1. Sn-substituted Pca2₁ HfO2, 6.25% of cation sites, (001) film at 0% biaxial strain, one quasi-random Hf30Sn2O64 cell, single domain, axis 1 the long one and 3 along the polarization as counted from fluorite: LDA (remark: not checked against measurements) piezoelectric constant d33,f of a clamped film (along its normal) -4.01 pm/V
2. Sn-substituted Pca2₁ Hf0.5Zr0.5O2, 6.25% of cation sites, (111) film at -2% biaxial strain, one quasi-random Hf15Zr15Sn2O64 cell, single domain, axis 1 the long one and 3 along the polarization as counted from fluorite: PBEsol (remark: not checked against measurements) piezoelectric constant d33,f of a clamped film (along its normal) -3.12 pm/V
3. polar Pca2₁ ZrO2 with cation-site fractions of 9.38% La and 9.38% V, stress-free, one quasi-random Zr26La3V3O64 cell, single domain, axis 1 the long one and 3 along the polarization as counted from fluorite: r2SCAN (remark: not checked against measurements; the polar phase is strongly distorted) piezoelectric constant d33,f of a clamped film (along c) -11.22 pm/V